The Ni_{i}[0] defect in Ni2RhSc4 (#166) (28-atom cell, chemical potentials of the pure elements) was studied in PET-OMat-S (machine-learned potential), where its E_form equals -1.0 eV.

Within hybrid DFT (HSE06), the v_{Ni}[0] defect (next to 3 Co, 4 Fe, 3 Ni and 2 Pt) in Co2Fe3Ni4Pt3 (#6) (24-atom cell, chemical potentials of the pure elements) (remark: doubtful: it includes the strain energy of another functional's geometry) is found to have an E_form of 2.0 eV.

The v_{I}[0] defect (next to 3 Ge) in a sheet of Ge2I6Sr (27-atom cell, chemical potentials of the pure elements) was studied in PET-OMat-S (machine-learned potential), where its E_form equals 2.0 eV.

Within hybrid DFT (HSE06), the Cu_{Al}[0] defect in Ag2AlCuSc4 (#166) (32-atom cell, chemical potentials of the pure elements) (remark: doubtful: it includes the strain energy of another functional's geometry) is found to have an E_form of 0.6 eV.

Within r2SCAN-L, the v_{Ru}[0] defect in Al5NiPt2Ru2 (#123) (40-atom cell, chemical potentials of the pure elements) (remark: doubtful: it includes the strain energy of another functional's geometry) is found to have an E_form of 1.6 eV.

Within DFT (r2SCAN), the v_{N}[0] defect (next to 4 Ga) in AsGa2InN2 (#156) (48-atom cell, chemical potentials of the pure elements) (remark: doubtful) is found to have an E_form of 1.4 eV.

The v_{B}[0] defect in B2HgO6Sn (#148) (40-atom cell, chemical potentials of the pure elements) was studied in MACE-MPA-0 (machine-learned potential), where its E_form equals 9.5 eV.

The Mg_{Ag}[0] defect in Ag2Ba4Mg (#194) (42-atom cell, chemical potentials of the pure elements) was studied in hybrid DFT (HSE06) (remark: doubtful: it includes the strain energy of another functional's geometry), where its E_form equals 0.6 eV.

A neutral Mg vacancy in MgLa2Si2 (P4/mbm) (30-atom cell, from the pure elements) was studied in DFT (r2SCAN), where its E_form equals 1.7 eV.

The B_{Fe}[0] defect in Al2B2Fe (#127) (40-atom cell, chemical potentials of the pure elements) was studied in PET-OMat-S (machine-learned potential), where its E_form equals 3.0 eV.

The v_{Ta}[0] defect in CPdTa2 (#166) (28-atom cell, chemical potentials of the pure elements) was studied in DFT (r2SCAN), where its E_form equals 3.0 eV.

Within PET-OMat-S+D3(BJ) (machine-learned potential), the v_{Cd}[0] defect in BiCa2CdSb (#36) (30-atom cell, chemical potentials of the pure elements) is found to have an E_form of 1.2 eV.